Simulation summary

Q: What does rVV10 give for AlGa2InP4 (I-42m)?
A: The minimum optical phonon frequency ω_min at the Γ point (imaginary modes negative) is 88.08 cm-1.

Task: estimate the DFT (PBEsol) result for LiLaTe2 (P-3m1).
Answer: C13 12.37 GPa, C33 59.10 GPa, C44 17.63 GPa, Voigt-Reuss-Hill Poisson ratio ν_VRH 0.239, aggregate compressional wave velocity V_P 3.189 km/s and S-wave velocity of the polycrystalline material 1.868 km/s

Task: estimate the DFT (PBEsol) result for BiIrTi (F-43m).
Answer: m_e* 0.20 m0

Q: What does hybrid DFT (HSE06) give for AuPt2Hf (I4/mmm) (-1% biaxial strain in the (001) plane)?
A: The minimum optical phonon frequency ω_min at the Γ point (imaginary modes negative) is 109.9 cm-1.